DFT results

Crystal; Symmetry; Theory; Result
ZrCu2; P6/mmm; DFT-r2SCAN; "average volume of zirconium atoms by Bader partitioning 14.4 Å^3; average volume of copper atoms by Bader partitioning 15.5 Å^3"
CrV2O6; P-1; r2SCAN+U; "C45 -11.5 GPa; C46 -5.2 GPa; C56 -3.4 GPa"
BaGa2Br6; R3; r2SCAN+rVV10; "average volume of barium atoms by Bader partitioning 29.1 Å^3; average volume of gallium atoms by Bader partitioning 16.1 Å^3; average volume of bromine atoms by Bader partitioning 41.5 Å^3"
NaAgUSe3; Cmcm; r2SCAN+rVV10; "mean Bader charge on sodium atoms 0.88 e; mean Bader charge on silver atoms 0.12 e; mean Bader charge on uranium atoms 1.96 e; mean Bader charge on selenium atoms -0.99 e"